formula	symmetry	system	theory	remark	result
SnGe	R-3m	Sb substitutional on Sn (Sb_Sn), site fraction 1/14	DFT (r2SCAN)	-	density of states within about 0.4 eV of the Fermi level 0.170 states/eV per atom
Ti2WSe3Te3	-	2D form	DFT (r2SCAN)	-	density of states within about 0.4 eV of the Fermi level 0.618 states/eV per atom; mean in-plane Young's modulus of the sheet 64.69 N/m
HfWN2	P-6m2	Mo substituting for W, 1 in 9	DFT-PBEsol	-	density of states within about 0.4 eV of the Fermi level 0.195 states/eV per atom
GeSi2C2Sn	I-4m2	-	rSCAN	-	density of states within about 0.4 eV of the Fermi level 0.088 states/eV per atom
face-centered cubic indium	-	substitutional Hg (Hg_In), site fraction 1/27	DFT (r2SCAN)	-	density of states within about 0.4 eV of the Fermi level 0.428 states/eV per atom
In2AlAsSb2	P3m1	Cd substituting for Al, 1 in 4	DFT-PBE	-	density of states within about 0.4 eV of the Fermi level 0.163 states/eV per atom
rock-salt scandium arsenide	Fm-3m	neutral As vacancy (V_As), 32-atom simulation cell	DFT (r2SCAN)	-	density of states within about 0.4 eV of the Fermi level 0.215 states/eV per atom
Ga6AsP2Sb3	P31m	-	DFT (r2SCAN)	-	density of states within about 0.4 eV of the Fermi level 0.036 states/eV per atom; energy of mixing from Ga2AsSb and Ga2PSb in the P3m1 structure -1.324 meV/atom
Mo6SbS8	R-3	neutral S vacancy (V_S) (next to 4 Mo), 30-atom simulation cell	DFT-PBEsol	-	density of states within about 0.4 eV of the Fermi level 0.460 states/eV per atom
Zr5ScVTe2	Amm2	-	DFT (r2SCAN)	-	density of states within about 0.4 eV of the Fermi level 0.741 states/eV per atom; energy of mixing from Zr6VTe2 and Sc6VTe2 in the P-62m structure 17.40 meV/atom
HfZr3N4	Cmmm	P substitutional on N (P_N) (next to 2 Hf and 4 Zr), x_P = 25%	DFT (r2SCAN)	-	density of states within about 0.4 eV of the Fermi level 0.307 states/eV per atom
Ta3MoGe4Si4	I4mm	-	DFT-PBE	-	density of states within about 0.4 eV of the Fermi level 0.278 states/eV per atom
TaTiNb2C2	P3m1	W substitutional on Ti (W_Ti) (site 1 of 2), x_W = 16.7%	r2SCAN+rVV10	-	density of states within about 0.4 eV of the Fermi level 0.451 states/eV per atom
eta2-AlCu	-	Ag substitutional on Cu (Ag_Cu) (site 3 of 3), site fraction 1/15	DFT (r2SCAN)	-	density of states within about 0.4 eV of the Fermi level 0.178 states/eV per atom
WMoIrCo2Cu3	Pm	-	DFT-PBEsol	-	density of states within about 0.4 eV of the Fermi level 0.881 states/eV per atom; energy of mixing from WMoIrCo5 and WMoIrCu5 in the Amm2 structure 45.13 meV/atom
MgMn	Pm-3m	-	DFT (r2SCAN)	-	density of states within about 0.4 eV of the Fermi level 0.386 states/eV per atom; largest spin moment on one atom 4.085 μB
GaAlPSb	R3m	Pb substitutional on Ga (Pb_Ga), site fraction 1/7	DFT-PBEsol	-	density of states within about 0.4 eV of the Fermi level 0.162 states/eV per atom
RuMnO4	Cmmm	Cl substitutional on O (Cl_O) (next to 1 Mn and 2 Ru), x_Cl = 12.5%	DFT-PBEsol	doubtful	density of states within about 0.4 eV of the Fermi level 0.587 states/eV per atom; spin polarisation near the Fermi level 7.14 %; net spin moment of the cell 3.34 μB; largest spin moment on one atom 2.461 μB
HfZrTi4N6	C2/m	-	DFT-PBEsol	-	density of states within about 0.4 eV of the Fermi level 0.367 states/eV per atom
MnCoNi6	P4/mmm	neutral Ni-on-Mn antisite (Ni_Mn), 32-atom simulation cell	DFT-PBE	-	density of states within about 0.4 eV of the Fermi level 1.258 states/eV per atom; spin polarisation near the Fermi level -56.73 %; net spin moment of the cell 33.78 μB; largest spin moment on one atom 3.288 μB
Nb2CN	Imm2	neutral C interstitial, 32-atom cell	DFT-PBE	-	density of states within about 0.4 eV of the Fermi level 0.347 states/eV per atom
Ti4GaC2Bi	P-6m2	neutral Bi vacancy, 32-atom cell	DFT (LDA)	-	density of states within about 0.4 eV of the Fermi level 0.497 states/eV per atom
Mo3ReS6Se2	Cm	-	DFT (LDA)	-	density of states within about 0.4 eV of the Fermi level 0.231 states/eV per atom
CoNiCuAl3	C2	Fe substitutional on Ni (Fe_Ni), site fraction 1/4	DFT (r2SCAN)	-	density of states within about 0.4 eV of the Fermi level 0.366 states/eV per atom; spin polarisation near the Fermi level -11.83 %; net spin moment of the cell 3.904 μB; largest spin moment on one atom 1.394 μB
NbVW2	P2/m	Re substitutional on W (Re_W) (next to 4 V and 4 W), x_Re = 12.5%	DFT-PBE	-	density of states within about 0.4 eV of the Fermi level 0.713 states/eV per atom
WMoGe2Si2	P4mm	Cr substitutional on W (Cr_W), site fraction 1/4	DFT-PBEsol	-	density of states within about 0.4 eV of the Fermi level 0.206 states/eV per atom
GaAlCO	P3m1	Zn substituting for Al, 1 in 9	AM05	-	density of states within about 0.4 eV of the Fermi level 0.094 states/eV per atom
PbSiGe2	Pmn21	neutral Pb-on-Si antisite, 32-atom cell	DFT (r2SCAN)	-	density of states within about 0.4 eV of the Fermi level 0.087 states/eV per atom
Si4C3Ge	P-43m	-	DFT (LDA)	doubtful	density of states within about 0.4 eV of the Fermi level 0.106 states/eV per atom
LiFeAs	P4/nmm	neutral Fe vacancy, 24-atom cell	DFT-PBEsol	-	density of states within about 0.4 eV of the Fermi level 0.617 states/eV per atom; spin polarisation near the Fermi level -21.44 %; net spin moment of the cell 2.767 μB; largest spin moment on one atom 1.276 μB
BaMn2P2	I4/mmm	Se substitutional on P (Se_P), site fraction 1/10	DFT (LDA)	-	density of states within about 0.4 eV of the Fermi level 0.847 states/eV per atom; spin polarisation near the Fermi level -28.86 %; net spin moment of the cell 11.88 μB; largest spin moment on one atom 1.274 μB
ScGaAl2P4	P4/mmm	neutral P vacancy (V_P) (next to 4 Al, 1 Ga and 1 Sc), 32-atom supercell at +3% (001) epitaxial strain	DFT (r2SCAN)	-	density of states within about 0.4 eV of the Fermi level 0.203 states/eV per atom